Simulation summary

At the BEEF-vdW level, the (11-20) surface of Rb2YScS4 (P-3m1) (5.9 Å film) (remark: doubtful: it includes the strain energy of another functional's geometry) shows an E_surf of 0.6 J/m2.
According to r2SCAN meta-GGA, tetragonal Ba₂Au (No. 139) has a lattice parameter a of 4.062 Å and a unit-cell edge length c of 15.23 Å.
According to vdW-DF2, the neutral Ni_Ti defect in monoclinic TiNi₃Si₄ (No. 6) (32-atom cell) has a DOS near E_F (about ±0.4 eV) of 0.511 states/eV per atom.
According to HSE06 hybrid DFT, the tetragonal In₂TeS₄(100) surface (No. 87) (7.3 Å film) has a theoretical bandgap of 2.7 eV.
According to HSE06 hybrid DFT, Se substituting for Ru in RuO2 (Pa-3) (25% Se) has a DOS near E_F (about ±0.4 eV) of 0.227 states/eV per atom.
At the r2SCAN meta-GGA level, the neutral Pt_S defect (next to 3 Nb) in monoclinic PtNb₂S₄Se₂ (No. 12) (27-atom cell) shows a DOS near E_F (about ±0.4 eV) of 0.160 states/eV per atom.
At the r2SCAN meta-GGA level, the S_N defect in trigonal Yb₂CN₂O₂ (No. 164) (1 in 8) (remark: doubtful) shows a DOS near E_F (about ±0.4 eV) of 3.130 states/eV per atom.
According to mBEEF, the Fe_Mn defect in tetragonal TiMnO₄ (No. 119) (1 in 5) has a total spin magnetic moment of the cell of 16 μ_B and a maximum local spin moment of 3.292 μ_B.
According to DFT-LDA, Y2Co2In (P4/mbm) (remark: doubtful) has a maximum local spin moment of 0.239 μ_B.
At the DFT (PBEsol) level, rhombohedral Hf₃Zr₂Nb₂N₇ (No. 160) shows a lattice parameter a of 3.169 Å and a unit-cell edge length c of 54.35 Å.
According to DFT (PBEsol), a neutral N interstitial in B3N2As (I-4m2) (30-atom cell, from the pure elements) has a defect formation enthalpy ΔH_f of 0.9 eV.
According to BEEF-vdW, the (001) surface of Ti3MoC3 (Cmcm) (8.6 Å film) (remark: doubtful: it includes the strain energy of another functional's geometry) has an E_surf of 1.7 J/m2.